Calculated properties

DFT (PBEsol) run on PtS (P42/mmc), +1.5% shear strain between [110] and [001] finished: computed lowest direct band-gap energy E_dir = 0.523 eV; vs observed: unstrained PtS (tetragonal, B17, P42/mmc): optical gap = 0.8 eV (polycrystal)
HSE06 hybrid DFT run on MoSi2-type Au2Al (I4/mmm), +3% biaxial strain in the (110) plane, other dimensions held finished: lowest optical phonon frequency at Γ (imaginary shown as negative) = 57.97 cm-1